{"formula": "YRh₃B₂", "sg": "P6/mmm", "case": "Cl at the B position (Cl_B), 1/12 substitution", "xc": "DFT (PBEsol)", "ΔE_sub [eV]": 2.04}